Simulation summary

Within r2SCAN-D4//ωB97X-D3(BJ), the gas-phase dissociative ionization e⁻ + Te(NH2)(OtBu) → Te(NH2) + OtBu⁺ (rearranged) + 2 e⁻ (remark: not checked against measurements) is found to have a 0 K thermochemical threshold energy of 8.14 eV.
A Nb–Ca defect pair (Nb_Hf–Ca_Hf) in m-HfO2 (most stable geometry for each charge state) was studied in DD-r2SCAN (remark: the pair may not be bound; not checked against measurements), where its (2−/3−) level relative to the valence band maximum equals 5.48 eV, its pressure coefficient of ε(-2/-3) − EV equals 38 meV/GPa and its d[EC − ε(-2/-3)]/dP equals -30 meV/GPa.
Within rev-vdW-DF2, solid Lu(C13H28N3)(C5H5)2 (C13H28N3 has SMILES CC(C)N=C([N-]C(C)C)N(C(C)C)C(C)C) (molecular crystal, P21/c symmetry, primitive-cell Z = 4, hypothetical structure with the Y analogue as template) is found to have a ρ of 1.590 g/cm^3 and a unit cell dimension along the unique axis of 29.415 Å.
Within r2SCAN+rVV10, antipolar orthorhombic (Pbca) Hf0.5Zr0.5O2 with Zn on 3.12% of the cation sites and W on 3.12% of the cation sites (stress-free, one quasi-random Hf15Zr15ZnWO64 cell) is found to have an effective coordination of W atoms of 6.5, a mean bond length around W of 1.981 Å, an effective coordination of O atoms of 3.4 and a mean bond length around O of 2.128 Å.